Computed values

| formula | space group | case | theory | remark | result |
|---|---|---|---|---|---|
| Hf5ZnSb3 | P63/mcm | r2SCAN structure | PBEsol | - | ballistic conductance per area (across the (0001) plane) 0.318 ×10¹⁵ S/m²; ballistic conductance per area (across the (10-10) plane) 0.283 ×10¹⁵ S/m²; ballistic conductance per area (across the (11-20) plane) 0.283 ×10¹⁵ S/m²; ballistic conductance per area (across the (10-11) plane) 0.322 ×10¹⁵ S/m² |
| bare Cu(111) surface | - | surface Cu atom (bonded to 9 Cu, and to Zr of the adsorbate; 0.3 Å below the adsorbate-free surface's top heavy atom) beside intact adsorbed ZrCl4, 1.14 nm⁻² coverage | RPBE ΔSCF on r2SCAN+rVV10 geometries | its lab check passed, but had no case like this | core-level Cu 2p3/2 binding energy (from the Fermi level, calibrated to one measured line) 933.33 eV; core-level Cu 2p3/2 binding-energy shift (relative to the substrate's own line) 0.52 eV |
| low-density amorphous InGaZnO₄ (4.75 g/cm³) with one O atom replaced by Cl | - | Fermi level at the conduction-band minimum, relative to ½Cl₂ and ½O₂ | HSE06 | a learned potential made the glass; not checked against measurements | standard deviation over sites of the formation energy (charge +1) 0.43 eV |
| the second intermediate in the aqueous cleavage of the Si-Si bond of SiHF-Si on an edge of a ten-atom cage cut from silicon and capped with H, as on a (100) face (a cluster model of silicon) by HF | - | 3 further explicit waters, etchant at 1 mol/L, associative path; at this point: with the bond broken and a new group on the center | B3LYP-D4/C-PCM | - | Si-Si distance (bond to the leaving group) 3.648 Å |
| an extra Ru atom in porous organosilicate glass (SiCOH) with two methyl groups to three Si | - | charge +1, Fermi level at mid-gap, mean over cells' lowest sites | HSE06 on r2SCAN geometries | not checked against measurements; the glass is a bond-switching model | solution energy (against a free Ru atom) -1.26 eV |
| ZrSiO4 | I41/amd | vacancy of Zr, charge -4, atom: Si with 4 O at 1.58 to 1.66 Å, 3.0 Å from the defect | HSE06 ΔSCF on r2SCAN geometries | such values missed their lab check; the frozen core may make Si's shifts 10 to 20% too large | core-level Si 2p binding-energy shift (relative to the perfect crystal) -1.55 eV |
| hexagonal Sc | P6₃/mmc | (0001) ESF | r2SCAN | rough | expansion normal to the fault 0.17 Å |
| orthorhombic rhenium germanide Re₃Ge₇ | Cmcm | crystal structure from r²SCAN, cell edges a, b, c in order of increasing length | PBEsol | - | ballistic conductance per area (across the (001) plane) 0.0887 ×10¹⁵ S/m²; ballistic conductance per area (across the (100) plane) 0.162 ×10¹⁵ S/m²; ballistic conductance per area (across the (010) plane) 0.0929 ×10¹⁵ S/m²; ballistic conductance per area (across the (110) plane) 0.153 ×10¹⁵ S/m²; ballistic conductance per area (across the (101) plane) 0.161 ×10¹⁵ S/m²; ballistic conductance per area (across the (011) plane) 0.0919 ×10¹⁵ S/m² |
| cyclo-CH₂CH₂CH₂CH₂CH₂CH₂ adsorbed on Mo(110) | - | - | rev-vdW-DF2 | this method missed its lab check on binding energies | harmonic free energy of adsorption at 10 Pa (200 °C) 0.43 eV; harmonic free energy of adsorption at 10 Pa (300 °C) 0.65 eV; harmonic free energy of adsorption at 10 Pa (400 °C) 0.87 eV |
| monoclinic ZrO₂ (P21/c) alloyed with Ce at 12.5% of the metal sites | - | -2% biaxial strain relative to the polar phase's (001) plane, lowest-energy orientation for this phase, one Zr₂₈Ce₄O₆₄ SQS cell | LDA | not checked against measurements; the monoclinic phase is strongly distorted | calculated band gap (counting any defect levels) 2.3 eV |
| 180° domain wall on the (100) plane of Pca2_1 Hf₀.₅Zr₀.₅O₂ | - | with the tetragonal pattern kept and the polar layers shifted by half a cell, cations ordered in planes that alternate along a | HSE06 on r2SCAN+rVV10 geometries | not checked against measurements | calculated band gap (of a single domain, on the supercell's k-mesh) 5.7 eV; calculated band gap (with the walls, on the supercell's k-mesh) 5.7 eV; valence band edge relative to a single domain's 0.00 eV; conduction band edge relative to a single domain's -0.04 eV |
| antipolar Pbca-ZrO₂ with 6.25% of the host cations replaced by scandium and 1.56% of the oxygen sites left vacant to compensate | - | +2% biaxial strain relative to the polar phase's (111) plane, lowest-energy orientation for this phase, one Zr₃₀Sc₂O₆₃ SQS cell | r2SCAN | not checked against measurements | calculated band gap (counting any defect levels) 4.0 eV |
| amorphous In-Zn oxide (In:Zn = 1:1) | - | O atom (bonded to 3 In and 1 Zn; 3.40 Å from the defect) at an O vacancy (charge 0; the missing O was bonded to 2 In and 1 Zn; nearest metals Zn at 1.7 Å, In at 1.7 Å, In at 2.1 Å, In at 3.2 Å and In at 3.4 Å) | HSE06 on r2SCAN geometries | such values missed their lab check; a learned potential made the glass | quadrupole coupling C_Q of ¹⁷O -1.43 MHz |
| gas-phase reaction Zn(tBu)2 → Zn(tBu) + tBu | - | - | r2SCAN-D4//PBE0-D3(BJ) | the same calculation in ωB97M-V missed its lab check | bond dissociation enthalpy at 298 K 202.4 kJ/mol |
| bare TiN(100) | - | reaction SiMe3(OMe) → C4H11OSi* + H* (by C-H scission, on the surface's metal atoms; SiMe3(OMe) = methoxytrimethylsilane), 1.16 nm² cell | r2SCAN+rVV10 | not checked against measurements | reaction energy (from the separated reactants to the adsorbed products) -0.73 eV |
| hexagonal tantalum silicide TaSi₂ | P6₂22 | one F atom captured by the Si monovacancy | r2SCAN+rVV10 on rescaled r2SCAN geometries | not checked against measurements | log10 of the vacancies per host atom needed to trap half of the F (100 °C) -38.6; log10 of the vacancies per host atom needed to trap half of the F (400 °C) -21.6; log10 of the vacancies per host atom needed to trap half of the F (800 °C) -13.7 |
| wurtzite Al0.67Sc0.33N with Be on 4.17% of the cation sites and O on 4.17% of the anion sites | - | stress-free, one quasi-random Al30Sc16Be2N46O2 cell, single domain | HSE06 | not checked against measurements | piezoelectric constant e33 2.60 C/m²; piezoelectric constant e31 -0.66 C/m²; piezoelectric constant e15 -0.22 C/m²; piezoelectric constant e31,f of a clamped film -2.29 C/m² |
| layered hexagonal (held flat) Al0.67Sc0.33N with Ti on 18.8% of the cation sites and compensating vacancies on 6.25% of the cation sites | - | stress-free, one quasi-random Al20Sc16Ti9N48 cell | r2SCAN | not checked against measurements | energy relative to the wurtzite phase 11.9 meV per formula unit |
| nonpolar o-phase (Pbcn) HfO₂ (110) film with 4 layers of metal ions and vacuum on both sides | - | orientation given in the axes of a 4.9 × 5.7 × 5.2 Å cell, both faces clean | one-shot HSE06 on r2SCAN+rVV10 orbitals and geometries | not checked against measurements; the k-mesh can miss a band edge | ionisation energy (mean of both faces) 7.54 eV; electron affinity (mean of both faces) 1.53 eV; calculated band gap (counting any surface states) 6.0 eV |
| pair of neutral Be and Ag atoms in vacuum | - | state: lowest found, ratio: interaction energy / unscreened nuclear repulsion energy | scalar-relativistic r2SCAN | not checked against measurements | screening function (0.4 Å apart) 0.112; screening function (0.45 Å apart) 0.0913; screening function (0.5 Å apart) 0.0756; screening function (0.6 Å apart) 0.0535; screening function (0.7 Å apart) 0.0380; screening function (0.8 Å apart) 0.0263 |
| clean (1̄11)-oriented slab of monoclinic ZrO₂ | - | reaction Zr* + Hhfac(g) → Zr(hfac)* + H* (on O) at a top Zr atom (originally bonded to 6 O), 1.33 nm^2 surface supercell | rev-vdW-DF2//r2SCAN+rVV10 | not checked against measurements | reaction energy of the ligand's uptake -2.51 eV |
| O interstitial in 3:1:1 (In:Ga:Zn) amorphous In-Ga-Zn oxide | - | at a site where it rests at charge 0 as a peroxide ion, with O bonded to Ga at 1.95 Å, Zn at 2.14 Å, In at 2.30 Å, and O bonded to Zn at 2.09 Å, In at 2.26 Å, In at 2.43 Å | r2SCAN | a learned potential made the glass; not checked against measurements, and a related check on crystals missed; a single hole may be bound too weakly; one site in one model; includes a lasting rearrangement of the glass | transition level below conduction band (0/-1) 0.28 eV; transition level below conduction band (-1/-2) 0.92 eV; transition level above valence band (0/-1) 0.86 eV; transition level above valence band (-1/-2) 0.22 eV |
| gaseous B(CO)⁻ | - | triplet, anion of: carbonylboron | ωB97M-V//ωB97X-D3(BJ) | the singlet is spin-contaminated, so the true gap is probably about twice this | electronic energy of the singlet relative to the triplet 0.33 eV |
| gas-phase reaction Zr(NH2)2(NMe2)2 → Zr(NH2)(NMe2)2 + NH2 | - | - | a collision-limit estimate on ωB97M-V//PBE0-D3(BJ) | not checked against measurements | log10 of an upper bound on the high-pressure rate constant in s⁻¹ (200 °C) -28.3; log10 of an upper bound on the high-pressure rate constant in s⁻¹ (300 °C) -20.4; log10 of an upper bound on the high-pressure rate constant in s⁻¹ (400 °C) -14.8 |
| an isolated pair of neutral Sc and In atoms | - | lowest electronic state found, spin-unrestricted | scalar-relativistic CCSD(T) | unlike r2SCAN's | net number of unpaired spins (0.35 Å apart) 0.00; net number of unpaired spins (1.5 Å apart) 0.00; net number of unpaired spins (1.6 Å apart) 0.00; net number of unpaired spins (2.2 Å apart) 2 |
| dissociative ionization of gaseous FeOF into FeO + F⁺ + 2 e⁻ by electron impact | - | - | r2SCAN-D4//ωB97X-D3(BJ) | not checked against measurements; a ground state's spin is unsure | thermochemical threshold energy at 0 K 22.54 eV |
| orthorhombic K₂SnBi intermetallic | Pbcm | r²SCAN geometry, c < a < b setting | LAK + Boltzmann transport with a constant relaxation time | the same calculation in r2SCAN missed its lab check on Hall coefficients for a constant mean free path; without dispersion, so weakly bound layers or chains may lie too far apart; a component's sign depends on the scattering that is assumed; so anisotropic that a polycrystal's value can lie far from the mean | ordinary weak-field Hall coefficient at 295 K (negative if electron-like) (field along a) -7.04 ×10⁻¹⁰ m³/C; ordinary weak-field Hall coefficient at 295 K (negative if electron-like) (field along b) 39.8 ×10⁻¹⁰ m³/C; ordinary weak-field Hall coefficient at 295 K (negative if electron-like) (field along c) -208 ×10⁻¹⁰ m³/C; ordinary weak-field Hall coefficient at 295 K (negative if electron-like) (averaged over directions) -58.5 ×10⁻¹⁰ m³/C |
| reaction Mo(N(CH3)2)4* + H* → Mo(N(CH3)2)3* + HN(CH3)2* on Si-terminated Mo3Si(110) | - | - | harmonic transition-state theory on r2SCAN+rVV10//rev-vdW-DF2 | the same calculation in rev-vdW-DF2 missed its lab check on barriers; an adsorbed state has a lower form, perhaps behind a barrier; the program warned about an electronic state; only an estimate, as no saddle converged | log10 of the forward rate constant in s⁻¹ (200 °C, per site at unit coverages) 3.3; log10 of the forward rate constant in s⁻¹ (300 °C, per site at unit coverages) 5.1; log10 of the forward rate constant in s⁻¹ (400 °C, per site at unit coverages) 6.4 |
| the gas-phase dissociative electron attachment e⁻ + GeMe2(NMe2) → GeMe2 + NMe2⁻ | - | - | ωB97M-V//ωB97X-D3(BJ) | not checked against measurements; a structure keeps a stray imaginary mode | thermochemical threshold energy at 0 K 1.47 eV |
| gaseous Ta(NMe2)5 | - | name: pentakis(dimethylamido)tantalum (PDMAT) | PBE0-D3(BJ)//ωB97X-D3(BJ) | not checked against measurements; the ion is at best metastable | adiabatic electron affinity -0.21 eV; anion vertical detachment energy 0.32 eV |
| gas-phase dissociation AlMe2(nPr)⁻ → AlMe2⁻ + nPr | - | - | ωB97M-V//ωB97X-D3(BJ) | not checked against measurements; the ion is at best metastable | dissociation energy at 0 K 2.35 eV |
| S/SiO₂ (one atom on a pristine free-standing hexagonal bilayer) | - | at the penetration transition state | r2SCAN+rVV10 | within the noise | harmonic wavenumber of the guest with the sheet held still (3rd highest mode, negative if imaginary) -64 cm-1 |